Simulation summary

According to r2SCAN+rVV10, CsAs4O6I (P6/mmm) has a nearest neighbours (As–O) of 1.81 Å, a nearest neighbours (Cs–O) of 3.26 Å and a nearest neighbours (As–I) of 3.62 Å.
According to r²SCAN, Ti3Pd5 (Cmmm) has a nearest neighbours (Ti–Pd) of 2.68 Å.
According to r²SCAN, Sc4Ga2O (I4/mmm) has a nearest neighbours (Sc–O) of 2.10 Å and a nearest neighbours (Sc–Ga) of 2.84 Å.
At the r2SCAN+rVV10 level, TlAg2OsCl8 (P-1) shows a nearest neighbours (Os–Cl) of 2.30 Å, a nearest neighbours (Ag–Cl) of 2.51 Å and a nearest neighbours (Tl–Cl) of 3.16 Å.
At the r2SCAN+rVV10 level, C9H10ClN3O (P-1) shows a nearest neighbours (H–N) of 1.02 Å, a nearest neighbours (C–H) of 1.08 Å, a nearest neighbours (C–O) of 1.24 Å, a nearest neighbours (C–N) of 1.31 Å, a nearest neighbours (C–C) of 1.38 Å and a nearest neighbours (C–Cl) of 1.75 Å.
At the r2SCAN+rVV10 level, NaCuThSe3 (Cmcm) shows a nearest neighbours (Cu–Se) of 2.43 Å, a nearest neighbours (Th–Se) of 2.90 Å and a nearest neighbours (Na–Se) of 3.07 Å.
According to r²SCAN, Zr3IrPd (Cmcm) has a nearest neighbours (Zr–Ir) of 2.82 Å and a nearest neighbours (Zr–Pd) of 2.84 Å.
According to r²SCAN, HfGa2Al (I-4m2) has a nearest neighbours (Ga–Al) of 2.73 Å and a nearest neighbours (Hf–Ga) of 2.73 Å.
At the r²SCAN level, ferroelectric KH2PO4 shows a nearest neighbours (H–O) of 1.03 Å, a nearest neighbours (P–O) of 1.51 Å and a nearest neighbours (K–O) of 2.79 Å.
At the r²SCAN level, Y4Ge5Si2 (P2/m) shows a nearest neighbours (Si–Si) of 2.33 Å, a nearest neighbours (Ge–Si) of 2.44 Å, a nearest neighbours (Ge–Ge) of 2.59 Å and a nearest neighbours (Y–Ge) of 2.93 Å.
According to r2SCAN+rVV10, C14H12Cl3N5Os (C2/c) has a nearest neighbours (Os–Cl) of 2.36 Å.
At the r²SCAN level, RbKRhF6 (P3m1) shows a nearest neighbours (Rh–F) of 1.92 Å, a nearest neighbours (Rb–F) of 2.88 Å and a nearest neighbours (K–F) of 2.89 Å.
At the r²SCAN level, CaCN2 (Pnma) shows a nearest neighbours (C–N) of 1.23 Å and a nearest neighbours (Ca–N) of 2.44 Å.
At the r²SCAN level, Sr3Mn2N4 (Pnna) shows a nearest neighbours (Mn–N) of 1.82 Å and a nearest neighbours (Sr–N) of 2.54 Å.
According to r²SCAN, Nb2As (Pmma) has a nearest neighbours (Nb–As) of 2.55 Å.
At the r2SCAN+U level, FeO(SO4) (C2/c) shows a nearest neighbours (S–O) of 1.46 Å and a nearest neighbours (Fe–O) of 1.79 Å.
At the r²SCAN level, Ni2PdPt (P4/mmm) shows a nearest neighbours (Ni–Pd) of 2.61 Å and a nearest neighbours (Ni–Pt) of 2.61 Å.
According to r²SCAN, UHfN2 (R-3m) has a nearest neighbours (Hf–N) of 2.24 Å and a nearest neighbours (U–N) of 2.49 Å.
According to r²SCAN, Ag2Au2Sn (P4/mbm) has a nearest neighbours (Ag–Au) of 2.78 Å and a nearest neighbours (Au–Sn) of 2.88 Å.
According to r2SCAN+rVV10, FrLi3Po2 (C2/m) has a nearest neighbours (Li–Po) of 2.71 Å, a nearest neighbours (Li–Li) of 2.74 Å and a nearest neighbours (Fr–Li) of 4.03 Å.
According to r2SCAN+U, RbNaCoO3 (C2/c) has a nearest neighbours (Co–O) of 1.74 Å, a nearest neighbours (Na–O) of 2.33 Å and a nearest neighbours (Rb–O) of 2.76 Å.
At the r2SCAN+rVV10 level, Ba6Bi2AsP (P2_1/c) shows a nearest neighbours (Ba–P) of 3.14 Å, a nearest neighbours (Ba–As) of 3.20 Å and a nearest neighbours (Ba–Bi) of 3.53 Å.
According to r2SCAN+rVV10, Rb2(OH)I (P21/m) has a nearest neighbours (O–H) of 0.97 Å, a nearest neighbours (Rb–O) of 2.68 Å and a nearest neighbours (H–I) of 3.31 Å.
At the r2SCAN+U level, PaPuMoO6 (P-31c) shows a nearest neighbours (Mo–O) of 2.12 Å, a nearest neighbours (Pa–O) of 2.19 Å and a nearest neighbours (Pu–O) of 2.28 Å.
At the r²SCAN level, ZrAu4Al2 (Pnma) shows a nearest neighbours (Au–Al) of 2.55 Å and a nearest neighbours (Zr–Au) of 2.99 Å.
According to r²SCAN, La5RuPb3 (P6_3/mcm) has a nearest neighbours (La–Ru) of 2.86 Å and a nearest neighbours (La–Pb) of 3.44 Å.
At the r²SCAN level, RaHf(PO4)2 (C2/m) shows a nearest neighbours (P–O) of 1.51 Å, a nearest neighbours (Hf–O) of 2.02 Å and a nearest neighbours (Ra–O) of 2.92 Å.
At the r²SCAN level, LaPdAu4 (P-6m2) shows a nearest neighbours (Au–Au) of 2.75 Å, a nearest neighbours (Pd–Au) of 2.81 Å and a nearest neighbours (La–Au) of 3.19 Å.
At the r2SCAN+rVV10 level, ordered MgTe0.5Se0.5 (I-42d) shows a nearest neighbours (Mg–Se) of 2.58 Å and a nearest neighbours (Mg–Te) of 2.78 Å.
According to r²SCAN, Ca2RuO4 (Cmce) has a nearest neighbours (Ru–O) of 1.93 Å and a nearest neighbours (Ca–O) of 2.26 Å.
At the r²SCAN level, NaAgBi2S4 (I-4m2) shows a nearest neighbours (Ag–S) of 2.81 Å, a nearest neighbours (Bi–S) of 2.81 Å and a nearest neighbours (Na–S) of 2.81 Å.
According to r²SCAN, NaSrCoH6 (F-43m) has a nearest neighbours (Co–H) of 1.54 Å, a nearest neighbours (Na–H) of 2.57 Å and a nearest neighbours (Sr–H) of 2.57 Å.